monoclinic BaBi2O4 in C2/m, monoclinic, (100) plane strained biaxially by +2.4% | HSE06+D3(BJ) | atomic volume: 18.9 Å3/atom
tetragonal Mg2LiNi in P4/mmm, tetragonal | TPSS | atomic volume: 15.9 Å3/atom
monoclinic La4SiSeS2 in P2/m, monoclinic | rSCAN | calculated energy gap: 0.00 eV
monoclinic Ta2WN3 in Cm, monoclinic | PET-OMAD-S (machine-learned potential) (remark: without LO-TO splitting) | highest Γ-point phonon frequency: 566 cm-1
monoclinic GaAlB2As4 in Pm, monoclinic | HLE17 | electron effective mass m*: 0.11 m_e
orthorhombic LiNaNb2S6 in Pmm2, orthorhombic | SevenNet-l3i5 (machine-learned potential) | ΔH_f: -0.88 eV/atom
CsNaHgTe2 in I-4m2 | r2SCAN | atomic volume: 36.6 Å3/atom
trigonal ZrMoSe3Te in P3m1, trigonal | HSE06 | calculated energy gap: 0.00 eV
triclinic TiNbNi8Ga2 in P-1, triclinic | r2SCAN | ΔH_f: -0.30 eV/atom
tetragonal La3Zn2Si in P4/mmm, tetragonal | PBEsol | ρ × λ parallel to the c axis: 20.63 10⁻¹⁶ Ω m²
monoclinic Ca2PdSn3 in Cm, monoclinic | r2SCAN+SOC | ΔH_f: -0.65 eV/atom
BaMoO4 in P21/m | r2SCAN | Voigt–Reuss–Hill shear modulus: 14.76 GPa | VRH-averaged elastic modulus E: 39.13 GPa | total-energy difference E − E_I41/a: 56.29 meV atom⁻¹ | polycrystalline Poisson's ratio ν (Hill average): 0.326 | polycrystalline P-wave velocity: 3.450 km/s
rhombohedral TaW2B6 in R-3m, rhombohedral | PBEsol (remark: without LO-TO splitting) | highest Γ-point phonon frequency: 899 cm-1
tetragonal TiTaZn4 in P4/mmm, tetragonal | PBEsol | bulk modulus K: 133 GPa
tetragonal Mg3SnSe4 in I-42m, tetragonal | PET-OMAD-S (machine-learned potential) | minimum optical phonon frequency ω_min at the Γ point (imaginary modes negative): 48.03 cm-1
orthorhombic TaMo5 in Cmmm, orthorhombic, (001) biaxial strain, ε_∥ = +2%, ε_⊥ = 0 | HSE06 | near-Fermi-level density of states (DOS, window half-width ≈ 0.2 eV): 0.404 states/eV per atom | E(ε) − E(0): 22.85 meV atom⁻¹ | average of the two in-plane principal stresses (tension taken as positive): 11.25 GPa